Calculated properties

Q: What does PBE0-D3(BJ)//ωB97X-D3(BJ) (ωB97X-V for some structures) give for an intermediate in the gas-phase exchange of ligands between MoOF4 and AlH3 to give MoH(O)F3 and AlH2F (singlet, with both the old and the new bonds) (remark: not checked against measurements)?
A: The enthalpy change from the free reactants at 298 K is -129.0 kJ/mol.

Q: What does PW6B95-D3(BJ)//ωB97X-D3(BJ) give for the reactant complex of the gas-phase silylation Ni(acac)2 + Si2H6 → Ni(SiH3)(acac) + SiH3OC(CH3)(CHC(CH3)(O)) (triplet; acac: acetylacetonate) (remark: not checked against measurements; a ground state's spin is unsure)?
A: The enthalpy change from the free reactants at 298 K is -25.3 kJ/mol.

Task: estimate the r²SCAN-D4//ωB97X-D3(BJ) result for an intermediate of the gas-phase insertion Ti(N(CH3)2)2Cl2 + SiH2 → Ti(N(CH3)2)2(SiH2Cl)Cl (singlet, with both the old and the new bonds, off the path) (remark: not checked against measurements).
Answer: enthalpy change from the free reactants at 298 K -111.8 kJ/mol

Q: What does PBE0-D3(BJ)//ωB97X-D3(BJ) give for the gas-phase adduct of TiF4 with H2O2 preceding protonolysis to Ti(OOH)F3 and HF (singlet) (remark: not checked against measurements)?
A: The enthalpy change from the free reactants at 298 K is -41.3 kJ/mol.

Task: estimate the PBE0-D3(BJ)//ωB97X-D3(BJ) result for the product complex for the gas-phase ligand-exchange reaction MoCl4 + AlI3 → MoCl3I + AlClI2 (triplet) (remark: not checked against measurements).
Answer: enthalpy change from the free reactants at 298 K -96.7 kJ/mol

Task: estimate the r²SCAN-D4//ωB97X-D3(BJ) result for the reactant complex of the gas-phase oxygen transfer Ir(acac) + N2O → IrO(acac) + N2 (singlet; acac: acetylacetonate) (remark: not checked against measurements; strong spin-orbit coupling is left out).
Answer: enthalpy change from the free reactants at 298 K -162.5 kJ/mol

Q: What does r²SCAN-D4//ωB97X-D3(BJ) give for the product complex of the gas-phase ligand exchange Ru(C2H5)Cp(CO)2 + BH3 → RuHCp(CO)2 + BH2CH2CH3 (singlet) (remark: not checked against measurements)?
A: The enthalpy change from the free reactants at 298 K is -114.5 kJ/mol.

Q: What does r²SCAN-D4//ωB97X-D3(BJ) give for an intermediate in the gas-phase exchange of ligands between HfF4 and SiH2Cl2 to give HfHF3 and SiHCl2F (singlet, with both the old and the new bonds) (remark: not checked against measurements)?
A: The enthalpy change from the free reactants at 298 K is 59.0 kJ/mol.